Relaxed structures from a DFT study of these cases:
- an O vacancy with added 2 F near the interface of amorphous SiO2 on amorphous InGaZnO4
- an O vacancy near the interface of amorphous SiO2 on amorphous InGaZnO4

They can include metastable forms and reference structures, such as a clean host or a free molecule. Learned potentials proposed many of the starting structures, and made any amorphous part.

A periodic cell (F2Ga20In20O149Si35Zn20, charge +2), relaxed in r2SCAN:
246
Lattice="11 0 0 0 11 0 0 0 26.3236" pbc="T T T"
O 7.678 9.938 0.102
O 4.815 10.294 0.132
O 6.706 1.9 0.361
O 1.559 7.511 0.515
Zn 8.968 2.021 0.576
O 4.666 3.771 0.597
Zn 0.453 5.83 0.56
Ga 6.446 0.166 0.84
O 2.172 2.532 0.76
In 5.441 5.818 0.93
O 2.15 10.424 0.861
O 9.553 6.129 0.961
O 6.633 7.525 1.17
O 10.053 9.166 1.156
In 8.633 7.7 1.836
Ga 0.935 8.794 1.834
F 8.21 0.66 2.007
Zn 3.061 3.905 1.961
O 9.17 3.238 2.094
In 1.962 1.035 2.22
O 1.107 4.785 2.188
Zn 4.58 9.369 2.642
O 5.969 10.716 2.555
O 4.366 5.407 2.71
O 2.773 8.451 2.834
Ga 10.761 3.651 2.86
O 0.008 7.556 3.074
O 0.758 10.263 3.163
O 0.485 2.036 3.345
Zn 7.96 2.345 3.26
O 6.107 2.818 3.263
O 3.489 10.954 3.395
O 3.186 2.575 3.47
O 8.192 8.63 3.663
Ga 5.612 4.499 3.813
Zn 0.862 5.98 3.83
Zn 3.736 6.983 3.765
Zn 7.485 10.414 3.809
O 7.045 5.649 3.925
In 5.035 1.213 4.033
Ga 2.266 9.791 4.139
O 5.158 8.247 4.307
O 8.625 0.941 4.503
O 10.414 4.552 4.513
In 10.692 0.597 4.628
Zn 6.872 7.447 4.849
In 9.976 8.217 4.771
O 2.431 6.191 4.948
Ga 2.565 2.245 5.189
In 8.438 4.933 5.338
O 6.215 10.919 5.305
O 1.701 0.636 5.463
O 4.796 4.611 5.474
O 2.627 9.058 5.74
O 7.284 3.226 5.773
O 8.603 6.976 5.833
O 10.496 9.898 5.807
O 4.244 1.876 5.95
Zn 5.045 9.333 5.99
O 0.187 7.05 6.11
O 1.923 3.616 6.309
Ga 3.195 5.042 6.289
In 7.735 1.222 6.41
F 10.357 2.026 6.351
Zn 0.007 3.939 6.404
Ga 1.89 7.56 6.522
Ga 5.662 3.594 6.806
O 6.226 7.977 6.969
O 9.465 4.824 7.292
In 1.981 10.54 7.276
O 3.016 6.439 7.459
Ga 9.969 6.695 7.494
O 4.257 10.169 7.582
O 8.097 10.586 7.642
Ga 4.483 0.99 7.686
O 6.089 1.871 7.702
Zn 9.981 9.91 7.678
O 6.575 4.973 7.787
O 4.031 3.964 7.94
Ga 7.488 8.867 7.955
O 1.558 8.683 8.207
O 2.743 1.293 8.296
O 9.2 8.18 8.298
O 8.531 2.238 8.391
Zn 5.634 6.642 8.375
O 0.281 0.071 8.485
Ga 2.437 3.092 8.487
Zn 10.371 1.74 8.601
Ga 7.978 4.037 8.607
O 0.582 3.328 8.754
O 0.345 6.225 8.766
Ga 6.828 1.431 9.441
In 2.272 7.004 9.411
O 4.352 7.635 9.505
Ga 10.77 4.757 9.658
O 6.83 9.031 9.684
O 5.047 0.688 9.751
In 4.755 9.607 9.788
Zn 4.913 4.167 9.87
O 8.935 4.926 9.94
O 6.685 3.258 9.967
Zn 0.913 9.649 9.98
O 3.184 3.079 10.28
O 6.196 6.001 10.497
O 3.404 5.615 10.607
O 2.814 10.12 10.742
O 7.712 0.673 10.876
In 3.127 1.135 10.928
O 10.307 10.313 10.857
In 8.372 9.555 10.963
O 1.351 8.021 11.108
Ga 7.885 5.834 11.235
O 0.508 4.985 11.335
O 9.782 2.495 11.378
Ga 4.725 6.733 11.358
Zn 2.352 4.287 11.54
O 8.898 7.312 11.684
Ga 10.573 0.871 11.843
In 7.752 2.645 11.839
O 1.26 1.605 11.938
O 4.736 8.507 12.053
O 5.711 2.513 12.387
In 0.14 6.908 12.384
Zn 10.557 3.836 12.6
O 7.627 4.626 12.611
In 2.668 8.955 12.737
O 7.563 9.464 12.905
O 3.583 1.084 13.025
O 4.532 5.707 13.091
O 9.878 0.043 13.402
O 2.165 6.874 13.404
Si 5.071 1.508 13.529
O 2.406 4.17 13.469
O 10.223 5.49 13.647
Zn 8.483 7.862 13.605
Ga 5.716 9.171 13.559
O 5.909 0.12 13.661
O 10.375 8.391 13.696
O 1.324 10.191 13.746
Zn 7.881 0.186 13.798
In 5.939 4.235 13.883
Si 3.078 5.62 13.919
In 1.883 2.027 13.964
O 8.185 2.085 14.009
O 10.818 2.665 14.108
Si 10.799 9.887 14.154
O 6.589 7.696 14.387
O 4.038 9.208 14.515
O 5.035 2.542 14.753
Si 9.438 2.541 14.973
Si 9.741 5.443 15.195
O 8.621 6.638 15.389
O 9.059 4.019 15.519
O 3.396 5.639 15.499
O 6.345 5.254 15.552
Si 6.964 6.7 15.637
O 10.33 10.023 15.708
O 2.119 2.012 15.938
O 0.009 5.672 16.143
Si 4.015 9.675 16.093
O 9.704 1.542 16.204
O 5.346 10.575 16.262
O 7.86 10.772 16.424
O 2.701 10.507 16.5
Si 9.466 0.006 16.657
O 4.383 3.725 17.047
Si 3.56 5.096 17.027
O 6.61 7.386 17.044
Si 2.435 0.995 17.132
O 4.186 8.44 17.1
Si 6.477 0.17 17.234
O 6.272 1.769 17.367
O 2.061 4.899 17.625
Si 0.555 5.49 17.649
Si 4.935 2.514 17.94
Si 5.223 7.485 17.894
O 3.748 1.41 17.998
O 4.418 6.093 17.978
O 1.195 0.959 18.161
O 9.867 10.767 18.188
O 0.573 6.981 18.278
O 10.555 4.541 18.501
O 6.444 10.515 18.709
Si 10.876 0.718 19.045
O 10.033 2.072 19.301
O 5.713 8.07 19.328
O 5.331 3.074 19.407
O 2.596 8.102 19.602
Si 1.155 7.368 19.723
Si 10.309 3.581 19.783
Si 5.847 9.6 19.902
O 4.323 9.965 20.328
O 0.285 0.028 20.432
O 3.092 3.956 20.441
O 0.154 8.388 20.478
O 1.351 6.015 20.576
O 0.625 3.511 20.704
Si 4.678 3.825 20.666
O 9.094 4.124 20.731
O 5.211 5.347 20.846
Si 3.315 8.826 20.87
Si 1.762 4.555 21.108
O 6.712 9.783 21.247
Si 0.59 9.716 21.311
O 2.156 9.576 21.713
O 4.037 7.66 21.75
O 4.964 2.982 22.012
Si 4.99 6.393 22.058
Si 8.809 3.927 22.311
O 6.469 6.916 22.392
O 7.547 2.964 22.539
O 1.916 4.692 22.709
O 10.771 9.809 22.677
O 8.885 7.946 22.755
Si 6.705 10.33 22.793
O 6.056 0.807 22.919
Si 6.096 2.408 23.003
O 10.152 3.391 23.035
O 8.495 5.341 23.109
Si 7.821 6.836 23.221
O 8.279 10.496 23.181
O 4.366 5.56 23.331
Si 9.407 9.362 23.367
O 5.972 9.316 23.798
Si 2.924 5.059 23.903
O 5.756 2.936 24.501
Si 10.596 3.424 24.592
O 2.359 6.352 24.731
O 0.784 2.365 24.836
O 2.993 3.715 24.826
O 7.546 6.939 24.829
O 9.7 9.162 24.944
O 2.877 9.102 25.107
O 3.043 0.933 25.197
O 10.904 4.936 25.171
O 9.181 3.17 25.395
Si 2.285 2.379 25.459
In 8.703 5.279 25.629
In 6.156 8.486 25.629
Si 2.769 7.581 25.707
Si 3.225 10.476 25.943
Si 5.952 3.215 26.078
O 9.888 0.536 26.227
O 4.309 7.27 26.209
O 6.887 4.559 26.32
Si 9.363 10.04 26.261

A periodic cell (F2Ga20In20O149Si35Zn20, charge +2), relaxed in r2SCAN:
246
Lattice="11 0 0 0 11 0 0 0 26.3236" pbc="T T T"
O 7.674 9.959 0.096
O 4.809 10.313 0.139
O 6.707 1.921 0.363
Zn 0.46 5.852 0.54
O 1.559 7.534 0.513
Zn 8.979 2.037 0.566
O 4.667 3.792 0.598
Ga 6.441 0.187 0.833
O 2.177 2.551 0.765
In 5.443 5.838 0.929
O 2.141 10.443 0.869
O 9.562 6.153 0.953
O 10.055 9.196 1.147
O 6.639 7.543 1.164
In 8.641 7.719 1.831
Ga 0.933 8.828 1.824
F 8.229 0.683 1.998
Zn 3.07 3.925 1.967
O 9.184 3.273 2.069
In 1.976 1.06 2.232
O 1.122 4.816 2.173
Zn 4.6 9.391 2.643
O 5.978 10.752 2.555
O 4.375 5.429 2.715
Ga 10.774 3.682 2.841
O 2.782 8.471 2.822
O 0.003 7.599 3.074
Zn 7.961 2.399 3.232
O 0.757 10.282 3.186
O 0.488 2.064 3.33
O 6.105 2.845 3.26
O 3.498 10.975 3.406
O 3.191 2.596 3.482
O 8.189 8.657 3.647
Ga 5.628 4.528 3.816
Zn 0.873 6.024 3.801
Zn 3.744 7.007 3.759
Zn 7.521 10.458 3.778
O 7.059 5.682 3.915
In 5.048 1.234 4.046
Ga 2.282 9.798 4.126
O 5.158 8.274 4.314
O 8.636 1.012 4.477
O 10.431 4.604 4.485
In 10.701 0.641 4.63
Zn 6.882 7.482 4.835
In 9.972 8.275 4.77
O 2.43 6.223 4.944
Ga 2.579 2.259 5.206
In 8.458 4.97 5.331
O 6.262 10.937 5.301
O 1.691 0.663 5.487
O 4.815 4.639 5.481
O 2.594 9.092 5.743
O 7.306 3.271 5.751
O 8.611 7.008 5.834
O 10.267 10.001 5.824
O 4.247 1.873 5.966
Zn 5.076 9.369 5.986
O 0.184 7.132 6.115
F 10.419 2.105 6.316
O 1.954 3.649 6.312
Ga 3.209 5.074 6.275
In 7.756 1.249 6.371
Zn 0.049 4.019 6.356
Ga 1.895 7.588 6.526
Ga 5.693 3.623 6.809
O 6.239 8.015 6.982
O 9.51 4.865 7.28
In 2.034 10.582 7.296
O 3.004 6.452 7.46
Ga 9.951 6.759 7.481
O 4.26 10.189 7.568
Ga 4.541 1.003 7.73
O 6.132 1.913 7.664
Zn 9.926 10.02 7.731
O 6.619 4.99 7.795
O 7.942 10.723 7.862
O 4.089 4.01 7.964
Ga 7.456 8.909 8.014
O 1.589 8.725 8.224
O 8.626 2.249 8.318
Zn 5.618 6.624 8.336
O 9.191 8.268 8.276
O 2.797 1.336 8.362
O 0.309 0.119 8.459
Zn 10.483 1.827 8.544
Ga 2.514 3.151 8.525
Ga 8.018 4.02 8.592
O 0.664 3.398 8.79
O 0.313 6.313 8.78
Ga 7.021 1.282 9.315
In 2.262 7.048 9.414
O 4.383 7.607 9.492
Ga 10.779 4.818 9.645
O 5.154 0.65 9.701
O 6.839 8.936 9.757
In 4.784 9.582 9.812
O 6.798 3.144 9.918
Zn 5.059 4.076 9.908
O 8.94 4.946 9.921
Zn 0.939 9.667 9.974
O 3.294 3.123 10.322
O 6.126 5.843 10.541
O 3.265 5.706 10.674
O 2.855 10.13 10.73
O 10.325 10.295 10.825
O 7.779 0.602 10.874
In 3.17 1.147 10.895
In 8.412 9.479 11.003
O 1.348 8.059 11.136
Ga 7.861 5.786 11.237
O 0.482 4.983 11.344
O 9.777 2.48 11.357
Ga 4.689 6.694 11.365
Zn 2.332 4.281 11.545
O 8.853 7.279 11.69
Ga 10.58 0.859 11.804
In 7.734 2.574 11.809
O 1.273 1.603 11.885
O 4.739 8.476 12.049
O 5.695 2.498 12.352
In 0.179 6.894 12.406
Zn 10.489 3.841 12.58
O 7.657 4.563 12.606
In 2.676 8.959 12.738
O 7.579 9.434 12.942
O 3.575 1.071 13.007
O 4.529 5.67 13.099
O 9.882 0.036 13.369
O 2.172 6.869 13.424
Si 5.066 1.492 13.506
O 2.389 4.16 13.476
O 5.904 0.101 13.611
O 10.216 5.488 13.649
Zn 8.486 7.819 13.625
Ga 5.721 9.145 13.554
O 10.373 8.386 13.673
O 1.322 10.194 13.738
Zn 7.879 0.165 13.796
In 1.871 2.018 13.932
In 5.952 4.202 13.875
Si 3.077 5.602 13.926
O 8.174 2.059 14.004
O 10.803 2.656 14.072
Si 10.794 9.884 14.132
O 6.571 7.657 14.386
O 4.043 9.199 14.507
O 5.049 2.511 14.74
Si 9.434 2.523 14.955
Si 9.738 5.426 15.198
O 8.615 6.62 15.393
O 9.057 3.999 15.509
O 3.391 5.633 15.506
O 6.351 5.219 15.55
Si 6.954 6.67 15.639
O 10.314 10.011 15.684
O 2.109 1.996 15.91
O 0.005 5.656 16.143
Si 4.019 9.672 16.085
O 9.716 1.53 16.185
O 5.347 10.579 16.243
O 7.857 10.774 16.415
O 2.701 10.498 16.488
Si 9.465 10.997 16.643
O 4.379 3.722 17.044
Si 3.554 5.09 17.032
O 6.607 7.357 17.047
Si 2.43 0.989 17.111
O 4.197 8.441 17.095
Si 6.473 0.17 17.224
O 6.27 1.768 17.367
O 2.056 4.889 17.631
Si 0.55 5.482 17.65
Si 4.929 2.509 17.935
Si 5.22 7.477 17.895
O 3.742 1.405 17.98
O 4.407 6.091 17.983
O 1.192 0.958 18.142
O 9.87 10.759 18.172
O 0.565 6.975 18.273
O 10.547 4.535 18.502
O 6.438 10.508 18.696
Si 10.876 0.713 19.03
O 10.033 2.066 19.294
O 5.712 8.067 19.326
O 5.317 3.065 19.406
O 2.587 8.1 19.592
Si 1.146 7.365 19.718
Si 10.304 3.573 19.782
Si 5.841 9.601 19.894
O 4.313 9.964 20.312
O 0.287 0.023 20.416
O 3.085 3.956 20.447
O 0.146 8.385 20.473
O 1.343 6.014 20.573
O 0.619 3.509 20.705
Si 4.671 3.823 20.665
O 9.086 4.115 20.726
O 5.208 5.345 20.84
Si 3.308 8.825 20.859
Si 1.754 4.556 21.11
O 6.7 9.795 21.24
Si 0.585 9.714 21.302
O 4.033 7.661 21.738
O 2.151 9.572 21.706
O 4.961 2.987 22.013
Si 4.987 6.395 22.049
Si 8.804 3.929 22.308
O 6.464 6.921 22.383
O 7.544 2.966 22.543
O 1.908 4.702 22.711
O 8.879 7.953 22.745
O 10.764 9.815 22.668
Si 6.697 10.337 22.789
O 6.048 0.813 22.926
Si 6.092 2.415 23.006
O 10.151 3.399 23.03
O 8.491 5.347 23.097
Si 7.817 6.842 23.211
O 8.273 10.503 23.17
O 4.361 5.568 23.324
Si 9.4 9.368 23.357
O 5.967 9.321 23.793
Si 2.919 5.074 23.901
O 5.752 2.949 24.502
Si 10.594 3.442 24.587
O 2.359 6.371 24.728
O 0.782 2.384 24.843
O 2.99 3.732 24.829
O 7.543 6.947 24.82
O 9.689 9.169 24.936
O 2.873 9.123 25.111
O 3.037 0.95 25.204
O 10.902 4.955 25.16
O 9.178 3.19 25.388
Si 2.283 2.398 25.465
In 8.704 5.297 25.629
In 6.159 8.499 25.624
Si 2.77 7.599 25.706
Si 3.219 10.494 25.95
Si 5.951 3.234 26.079
O 9.883 0.554 26.197
O 4.309 7.287 26.205
Si 9.359 10.059 26.248
O 6.888 4.577 26.319

A periodic cell (F2Ga20In20O149Si35Zn20, charge +3, net moment 1 μB), relaxed in r2SCAN:
246
Lattice="11 0 0 0 11 0 0 0 26.3236" pbc="T T T"
O 7.699 9.949 0.096
O 4.846 10.284 0.148
O 6.779 1.905 0.359
O 1.583 7.518 0.512
Zn 8.975 2.015 0.635
O 4.721 3.748 0.63
Zn 0.483 5.854 0.594
Ga 6.469 0.171 0.843
O 2.194 2.544 0.759
In 5.481 5.808 0.921
O 9.59 6.166 0.887
O 2.168 10.439 0.861
O 6.698 7.498 1.136
O 10.091 9.22 1.125
In 8.694 7.73 1.82
Ga 0.965 8.818 1.826
F 8.277 0.658 2.026
Zn 3.079 3.915 1.966
O 9.158 3.261 2.128
In 1.98 1.049 2.228
O 1.109 4.791 2.195
Zn 4.602 9.393 2.643
O 5.991 10.757 2.558
O 4.373 5.418 2.696
O 2.76 8.465 2.828
Ga 10.763 3.655 2.871
O 10.978 7.564 3.043
O 0.764 10.276 3.173
Zn 7.97 2.348 3.301
O 6.121 2.832 3.28
O 0.498 2.044 3.352
O 3.499 10.968 3.402
O 3.2 2.592 3.481
Zn 3.737 6.996 3.74
O 8.206 8.641 3.65
Ga 5.609 4.511 3.809
Zn 0.849 6 3.835
Zn 7.492 10.423 3.817
O 7.046 5.658 3.921
In 5.04 1.232 4.036
Ga 2.279 9.801 4.134
O 5.163 8.258 4.282
O 8.634 0.944 4.532
O 10.417 4.564 4.52
In 10.701 0.607 4.64
Zn 6.883 7.466 4.814
In 9.987 8.238 4.768
O 2.43 6.215 4.946
Ga 2.567 2.263 5.194
In 8.437 4.934 5.325
O 6.206 10.938 5.313
O 1.707 0.658 5.484
O 4.799 4.631 5.473
O 2.654 9.083 5.739
O 7.284 3.234 5.806
O 8.616 6.981 5.821
O 10.501 9.909 5.823
O 4.249 1.909 5.973
Zn 5.044 9.369 5.97
O 0.21 7.065 6.102
O 1.911 3.64 6.298
Ga 3.188 5.046 6.272
In 7.723 1.211 6.424
F 10.362 2.031 6.377
Zn 10.997 3.945 6.407
Ga 1.925 7.573 6.504
Ga 5.637 3.576 6.798
O 6.22 7.997 6.927
O 9.445 4.829 7.291
In 1.98 10.546 7.283
O 3.158 6.497 7.424
Ga 9.97 6.7 7.469
O 4.256 10.174 7.603
Ga 4.48 0.991 7.697
O 6.08 1.874 7.728
Zn 9.955 9.915 7.688
O 8.064 10.575 7.675
O 6.488 4.953 7.848
O 3.999 3.987 7.94
Ga 7.471 8.835 7.985
Zn 5.362 6.643 8.114
O 1.567 8.671 8.19
O 2.749 1.299 8.343
O 9.197 8.167 8.296
O 8.522 2.236 8.41
O 0.281 0.059 8.494
Ga 2.44 3.108 8.517
Zn 10.373 1.737 8.595
Ga 7.952 4.043 8.607
O 0.379 6.197 8.716
O 0.583 3.32 8.768
Ga 6.85 1.42 9.444
In 2.258 7.026 9.401
O 4.362 7.628 9.505
Ga 10.76 4.763 9.64
O 6.83 9.022 9.714
O 5.068 0.68 9.797
Zn 4.966 4.225 9.848
In 4.761 9.602 9.808
O 8.925 4.94 9.924
O 6.695 3.221 10.029
Zn 0.894 9.653 9.983
O 3.216 3.101 10.301
O 3.339 5.655 10.61
O 6.147 5.889 10.612
O 2.803 10.113 10.737
O 10.272 10.301 10.848
O 7.697 0.667 10.92
In 3.093 1.133 10.88
In 8.359 9.514 11.016
O 1.325 8.028 11.106
Ga 7.877 5.828 11.229
O 0.474 4.98 11.331
Ga 4.699 6.743 11.339
O 9.774 2.479 11.382
Zn 2.334 4.296 11.533
O 8.879 7.307 11.695
Ga 10.549 0.842 11.847
O 1.234 1.586 11.909
In 7.757 2.619 11.882
O 4.724 8.507 12.052
In 0.132 6.907 12.391
O 5.689 2.591 12.52
Zn 10.52 3.851 12.599
O 7.707 4.61 12.625
In 2.654 8.949 12.74
O 3.556 1.097 13.001
O 7.543 9.452 12.951
O 4.492 5.715 13.09
O 9.869 0.034 13.414
O 2.139 6.869 13.415
Si 5.028 1.454 13.527
O 2.373 4.159 13.461
Zn 8.485 7.848 13.632
Ga 5.709 9.129 13.573
O 5.88 0.112 13.678
O 10.236 5.491 13.668
O 10.376 8.39 13.7
O 1.322 10.203 13.742
In 5.987 4.388 13.832
Zn 7.871 0.143 13.923
In 1.819 2.002 13.936
Si 3.042 5.605 13.923
O 8.159 2.066 14.024
O 10.782 2.665 14.092
Si 10.8 9.885 14.158
O 6.575 7.647 14.405
O 4.027 9.178 14.515
O 5.066 2.606 14.694
Si 9.411 2.538 14.976
Si 9.752 5.436 15.217
O 8.633 6.633 15.413
O 9.049 4.017 15.524
O 3.388 5.604 15.496
O 6.361 5.23 15.587
Si 6.979 6.684 15.671
O 10.342 10.02 15.716
O 2.24 1.954 15.871
Si 4.002 9.621 16.103
O 9.698 1.538 16.2
O 0.021 5.64 16.164
O 5.335 10.53 16.257
O 7.856 10.765 16.372
O 2.692 10.446 16.529
Si 9.466 0.001 16.654
O 4.386 3.66 16.997
Si 3.566 5.044 17.017
Si 2.437 0.958 17.108
O 6.625 7.364 17.075
O 4.188 8.376 17.091
Si 6.473 0.127 17.22
O 6.247 1.724 17.348
O 2.074 4.84 17.628
Si 0.577 5.46 17.667
Si 4.917 2.47 17.943
Si 5.222 7.436 17.906
O 3.729 1.371 18.013
O 4.439 6.028 17.969
O 1.149 0.979 18.075
O 9.834 10.773 18.191
O 0.623 6.952 18.285
O 10.568 4.532 18.534
O 6.476 10.46 18.685
Si 10.877 0.717 19.022
O 10.038 2.066 19.323
O 5.7 8.031 19.338
O 5.315 3.059 19.394
O 2.634 8.08 19.61
Si 1.19 7.352 19.732
Si 10.309 3.571 19.811
Si 5.867 9.566 19.892
O 4.35 9.961 20.317
O 0.342 0.017 20.384
O 3.074 3.913 20.442
O 0.186 8.379 20.471
O 1.378 6.007 20.602
Si 4.662 3.807 20.658
O 0.606 3.513 20.758
O 9.084 4.109 20.755
O 5.177 5.335 20.826
Si 3.344 8.824 20.873
Si 1.768 4.54 21.128
O 6.74 9.749 21.229
Si 0.622 9.717 21.288
O 2.182 9.574 21.709
O 4.073 7.67 21.764
O 4.96 2.978 22.01
Si 5.013 6.388 22.039
Si 8.802 3.915 22.332
O 6.518 6.869 22.326
O 7.528 2.984 22.592
O 10.786 9.834 22.645
O 1.945 4.672 22.732
O 8.918 7.951 22.724
Si 6.717 10.311 22.77
O 6.06 0.787 22.87
Si 6.078 2.383 23.001
O 10.123 3.322 23.064
O 8.549 5.343 23.143
Si 7.849 6.848 23.185
O 8.29 10.5 23.158
O 4.405 5.569 23.332
Si 9.428 9.375 23.334
O 5.995 9.298 23.78
Si 2.969 5.064 23.908
O 5.725 2.86 24.514
Si 10.688 3.391 24.566
O 2.379 6.352 24.73
O 0.877 2.348 24.788
O 7.553 6.97 24.787
O 3.05 3.735 24.851
O 9.718 9.179 24.915
O 10.968 4.931 25.125
O 2.91 9.105 25.116
O 3.114 0.94 25.215
Si 2.359 2.384 25.464
O 9.376 3.255 25.553
In 8.697 5.337 25.585
In 6.172 8.492 25.62
Si 2.798 7.582 25.709
Si 3.26 10.476 25.954
Si 5.976 3.197 26.071
O 9.869 0.58 26.154
O 6.906 4.554 26.235
O 4.335 7.261 26.21
Si 9.374 10.062 26.224

A periodic cell (F2Ga20In20O149Si35Zn20, charge +3, net moment 1 μB), relaxed in r2SCAN:
246
Lattice="11 0 0 0 11 0 0 0 26.3236" pbc="T T T"
O 7.711 9.964 0.071
O 4.854 10.297 0.124
O 6.789 1.922 0.351
O 1.599 7.529 0.512
Zn 9.011 2.009 0.591
O 4.721 3.77 0.599
Zn 0.495 5.871 0.598
O 2.137 2.563 0.706
Ga 6.486 0.181 0.819
O 2.175 10.445 0.829
In 5.509 5.831 0.916
O 9.603 6.162 0.874
O 6.746 7.503 1.113
O 10.104 9.223 1.107
In 8.731 7.735 1.836
Ga 0.972 8.839 1.83
Zn 3.09 3.948 1.889
F 8.281 0.657 2.005
O 9.282 3.188 2.12
In 1.979 1.064 2.171
O 1.14 4.825 2.201
O 5.982 10.787 2.533
Zn 4.567 9.43 2.635
O 4.388 5.455 2.675
Ga 10.825 3.68 2.908
O 2.696 8.511 2.853
O 10.943 7.59 3.039
O 0.745 10.354 3.14
Zn 8.002 2.351 3.245
O 3.26 2.61 3.343
O 6.179 2.892 3.271
O 3.482 10.996 3.365
O 0.663 2.142 3.532
Zn 3.72 7.032 3.709
O 8.205 8.669 3.657
Ga 5.617 4.557 3.8
Zn 7.461 10.441 3.817
In 5.034 1.289 3.926
O 7.07 5.685 3.903
Zn 0.84 6.046 3.853
O 5.152 8.291 4.226
Ga 2.248 9.887 4.165
O 8.631 0.961 4.519
O 10.406 4.601 4.521
In 10.69 0.623 4.651
Zn 6.873 7.486 4.787
In 9.975 8.258 4.787
O 2.437 6.251 4.933
Ga 2.438 2.299 4.995
O 6.149 0.013 5.296
In 8.436 4.958 5.319
O 1.736 0.629 5.457
O 4.814 4.703 5.466
O 2.68 9.112 5.743
O 4.184 1.998 5.796
O 8.632 6.994 5.848
O 10.557 9.915 5.833
O 7.269 3.275 5.869
Zn 5.032 9.36 5.926
O 1.872 3.66 6.147
O 0.229 7.08 6.096
Ga 3.161 5.036 6.243
In 7.686 1.236 6.406
F 10.336 2.031 6.381
Zn 10.987 3.943 6.426
Ga 1.946 7.592 6.489
Ga 5.612 3.633 6.8
O 6.21 7.997 6.872
Ga 4.417 0.988 7.328
O 9.425 4.833 7.304
In 1.933 10.55 7.293
O 3.172 6.5 7.406
Ga 9.975 6.719 7.455
O 4.321 10.193 7.605
O 8.067 10.553 7.569
O 5.963 1.866 7.724
Zn 9.951 9.936 7.692
O 3.934 3.985 7.879
O 6.425 4.966 7.913
Ga 7.47 8.826 7.925
Zn 5.292 6.697 8.048
O 1.571 8.675 8.187
O 2.826 1.269 8.279
O 9.2 8.179 8.31
O 8.452 2.226 8.4
O 0.266 0.091 8.504
Ga 2.454 3.049 8.536
Zn 10.32 1.744 8.633
Ga 7.948 4.069 8.588
O 0.59 3.312 8.713
O 0.383 6.201 8.7
Ga 6.761 1.488 9.406
In 2.269 7.023 9.395
O 4.354 7.655 9.5
Ga 10.782 4.76 9.616
O 6.844 9.018 9.657
Zn 4.967 4.294 9.803
In 4.78 9.627 9.779
O 8.944 4.893 9.937
O 6.674 3.252 10.037
Zn 0.906 9.65 9.998
O 5.213 0.633 10.157
O 3.233 3.057 10.286
O 3.398 5.621 10.566
O 6.184 5.93 10.616
O 2.809 10.117 10.719
O 10.244 10.282 10.829
O 7.658 0.65 10.861
In 3.144 1.118 10.949
In 8.403 9.345 10.961
O 1.349 8.006 11.108
Ga 7.897 5.807 11.23
O 9.736 2.378 11.324
O 0.514 4.941 11.299
Ga 4.72 6.752 11.322
Zn 2.382 4.282 11.523
O 8.925 7.273 11.674
Ga 10.574 0.797 11.861
O 1.249 1.565 11.921
In 7.75 2.645 11.882
O 4.731 8.497 12.051
In 0.175 6.862 12.396
O 5.699 2.579 12.54
Zn 10.547 3.791 12.537
O 7.707 4.612 12.636
In 2.678 8.928 12.74
O 7.558 9.422 12.881
O 3.575 1.086 13.061
O 4.508 5.707 13.079
O 2.159 6.848 13.416
O 9.899 10.995 13.424
O 2.406 4.14 13.451
Si 5.062 1.432 13.554
O 10.242 5.449 13.631
Zn 8.511 7.838 13.628
Ga 5.736 9.114 13.557
O 5.918 0.09 13.67
O 10.402 8.353 13.696
O 1.346 10.165 13.748
In 5.987 4.385 13.847
Zn 7.908 0.102 13.877
Si 3.067 5.588 13.919
In 1.829 2 13.954
O 8.182 2.034 13.985
O 10.795 2.636 14.056
Si 10.827 9.843 14.168
O 6.613 7.659 14.417
O 4.053 9.168 14.509
O 5.133 2.579 14.726
Si 9.43 2.51 14.945
Si 9.771 5.403 15.184
O 8.66 6.603 15.403
O 9.065 3.986 15.499
O 3.417 5.585 15.49
O 6.373 5.234 15.593
Si 7.01 6.679 15.673
O 10.357 9.977 15.723
O 2.248 1.952 15.887
O 0.05 5.61 16.123
Si 4.026 9.619 16.093
O 9.723 1.508 16.166
O 5.345 10.548 16.245
O 7.871 10.75 16.365
O 2.71 10.436 16.522
Si 9.481 10.979 16.641
O 4.402 3.651 17.005
Si 3.589 5.039 17.016
Si 2.455 0.945 17.112
O 6.665 7.353 17.084
O 4.23 8.377 17.082
Si 6.492 0.123 17.21
O 6.271 1.721 17.355
O 2.093 4.849 17.621
Si 0.592 5.459 17.634
Si 4.934 2.457 17.946
Si 5.255 7.43 17.901
O 3.75 1.355 18.014
O 4.463 6.027 17.962
O 1.171 0.956 18.085
O 0.625 6.957 18.244
O 9.844 10.77 18.183
O 10.578 4.538 18.502
O 6.491 10.447 18.671
Si 10.884 0.717 19.014
O 10.05 2.074 19.294
O 5.718 8.024 19.339
O 5.321 3.044 19.401
O 2.634 8.092 19.572
Si 1.19 7.364 19.69
Si 10.314 3.581 19.779
Si 5.879 9.564 19.882
O 4.359 9.959 20.297
O 0.323 0.03 20.392
O 3.074 3.922 20.434
O 0.186 8.39 20.432
O 1.381 6.021 20.566
O 0.603 3.533 20.738
Si 4.66 3.801 20.654
O 9.079 4.119 20.712
O 5.188 5.325 20.815
Si 3.344 8.825 20.84
Si 1.766 4.56 21.106
O 6.747 9.762 21.22
Si 0.621 9.717 21.269
O 4.061 7.663 21.731
O 2.185 9.576 21.678
O 4.943 2.974 22.012
Si 5.011 6.391 22.015
Si 8.792 3.926 22.287
O 6.511 6.886 22.301
O 7.521 2.992 22.545
O 10.8 9.812 22.636
O 1.935 4.705 22.712
O 8.916 7.953 22.697
Si 6.729 10.318 22.761
O 6.071 0.793 22.876
Si 6.08 2.39 22.987
O 10.113 3.332 23.017
O 8.542 5.348 23.105
O 8.305 10.504 23.144
Si 7.843 6.852 23.154
O 4.404 5.579 23.314
Si 9.434 9.369 23.318
O 6.008 9.301 23.768
Si 2.97 5.071 23.888
O 5.751 2.884 24.5
Si 10.69 3.394 24.51
O 0.876 2.345 24.711
O 2.39 6.346 24.74
O 3.051 3.729 24.812
O 7.55 6.966 24.757
O 9.715 9.159 24.899
O 10.975 4.927 25.101
O 2.921 9.104 25.096
O 3.114 0.944 25.188
Si 2.344 2.382 25.415
O 9.388 3.275 25.513
In 8.701 5.359 25.565
In 6.194 8.502 25.609
Si 2.811 7.586 25.706
Si 3.269 10.479 25.926
O 9.897 0.57 26.12
Si 5.988 3.213 26.06
O 6.927 4.56 26.247
O 4.351 7.277 26.211
Si 9.389 10.06 26.202
